Calculated properties

According to DFT-PBE, monoclinic AlNbO4 (space group C2/m) (-1.5% biaxial strain in the (001) plane) has an energy relative to the unstrained structure of 6.324 meV per atom and a ⟨σ_∥⟩ (tension positive) of -5.726 GPa.